Task: estimate the LDA result for polar orthorhombic (Pca21) ZrO2 with Sn on 6.25% of the cation sites ((001) film at +2% biaxial strain, one quasi-random Zr30Sn2O64 cell, single domain, axis 1 the long one and 3 along the polarization as counted from fluorite) (remark: not checked against measurements).
Answer: piezoelectric constant d33,f of a clamped film (along its normal) -7.97 pm/V

Q: What does LDA give for polar orthorhombic (Pca21) HfO2 with Al on 12.5% of the cation sites and Mo on 6.25% of the cation sites (0 GPa, Hf26Al4Mo2O64 quasirandom supercell, single configuration, single domain, 1-axis on the long axis, 3-axis on the polarization vector as defined from cubic fluorite) (remark: not checked against measurements)?
A: The piezoelectric constant d33,f of a clamped film (along c) is -5.81 pm/V.

Q: What does PBEsol give for Sn-alloyed polar Pca2₁ HfO2 with Sn on 6.25% of cation sites (film orientation (001), biaxial strain 0%, alloy model: one Hf30Sn2O64 SQS, domain state: single, tensor axes: 1 = long axis, 3 = P direction from the fluorite reference) (remark: not checked against measurements)?
A: The piezoelectric constant d33,f of a clamped film (along its normal) is -4.03 pm/V.

Task: estimate the PBEsol result for polar orthorhombic (Pca21) HfO2 with Sc on 6.25% of the cation sites and P on 6.25% of the cation sites (0 GPa, Hf28Sc2P2O64 quasirandom supercell, single configuration, single domain, 1-axis on the long axis, 3-axis on the polarization vector as defined from cubic fluorite) (remark: not checked against measurements).
Answer: piezoelectric constant d33,f of a clamped film (along c) -3.85 pm/V